## polar orthorhombic HfO2 (space group Pca2₁), (011) film at -1% biaxial strain
r²SCAN+rVV10 results
crystal density: 10.680 g/cm³
effective polar optical phonon frequency: 320 cm^-1

## P21/c HfO2 with 9.38% of the cations replaced by Be, charge-balanced by O vacancies at 4.69% site concentration, stress-free, one quasi-random Hf29Be3O61 cell
r²SCAN+rVV10 results
crystal density: 9.386 g/cm³
effective polar optical phonon frequency: 355 cm^-1